DFT results

LaTiTeO6 [No. 163] was studied in HSE, where its calculated band gap Eg equals 0.6 eV.
Within r2SCAN with spin–orbit coupling, FrLuSe2 [No. 166] is found to have a split-off energy Δso of 0.48 eV, a magnitude of the valence-band spin splitting of 0.00 meV, a VB spin-splitting coefficient α of 0.00 eV Å, a spin splitting of the conduction band of 0.00 meV and a spin-splitting parameter α of the conduction band of 0.00 eV Å.
Within r²SCAN, Y3Mg3IrZn2 [No. 189] is found to have a number of electrons in occupied 4d states per Y atom of 2.4, an EF-referenced center of mass of the occupied Y 4d partial DOS of -1.62 eV, a number of electrons in occupied 5d states per Ir atom of 8.5, an EF-referenced center of mass of the occupied Ir 5d partial DOS of -2.33 eV, a number of electrons in occupied 3d states per Zn atom of 9.9 and an EF-referenced center of mass of the occupied Zn 3d partial DOS of -7.21 eV.
NaBiMgCl6 [P-31c] was studied in r2SCAN+rVV10, where its conduction-band density-of-states effective mass equals 1.9 mₑ, its effective density of states for electrons at T = 300 K equals 6.5e+19 cm^-3, its energy of the next conduction band above the lowest one equals 0.00 eV, its effective mass of a hole (m*h) equals 4.5 mₑ, its hole DOS effective mass equals 12 mₑ and its NV (300 K) equals 1.1e+21 cm^-3.
Within r²SCAN, CaCO3 [No. 2] is found to have a B/G of 2.18, a compressional wave velocity of 6.11 km/s, a transverse wave speed cT of 3.26 km/s, a mean sound velocity vm of 3.64 km/s, a Debye temperature (ΘD) of 474 K and a κph,min of 1.3 W/m-K. In experiments on CaCO3 (calcite, R-3c), the longitudinal speed of sound is 6.64 km/s (isotropic average), the transverse speed of sound is 3.36 km/s (isotropic polycrystal average) and the Debye temperature is 498.6 K (single crystal, 298 K, from elastic constants, Hill average from single-crystal elastic constants, ultrasonic pulse).
Li3Ac2InPb4 [No. 115] was studied in r²SCAN, where its shortest Li–Pb bond length equals 2.67 angstrom, its shortest In–Pb bond length equals 2.99 angstrom and its shortest Ac–Pb bond length equals 3.61 angstrom.
BaMg2Ag2 [No. 139] was studied in r²SCAN, where its average volume per atom equals 27 Å³/atom.
Within r²SCAN, FeAsP [No. 31] is found to have a number of electrons in occupied 3d states per Fe atom of 7.0, a centre of gravity of the occupied Fe 3d states with respect to the top of the valence band of -1.50 eV, a number of electrons in occupied 4s states per As atom of 1.7, a centre of gravity of the occupied As 4s states with respect to the top of the valence band of -10.83 eV, a number of electrons in occupied 4p states per As atom of 3.4 and a centre of gravity of the occupied As 4p states with respect to the top of the valence band of -3.62 eV.